r2SCAN+rVV10 with HSE06 band edges predicts that MgTa$_2$O$_6$(100) [P4$_2$/mnm] covered by Ag$_2$GeS$_3$(110) [Cmc2$_1$] has a valence-band offset (Ag$_2$GeS$_3$ minus MgTa$_2$O$_6$) of 2.77 eV and a conduction-band offset (Ag$_2$GeS$_3$ minus MgTa$_2$O$_6$) of -0.0538 eV. r2SCAN+rVV10 gives NaCl(110) [Fm$\bar{3}$m]/CuInS$_2$(110) [I$\bar{4}$2d] an ideal work of separation of 0.692 J/m², a smallest cross-interface atomic separation of 2.57 Å and an interface dipole Δ of -1.18 eV.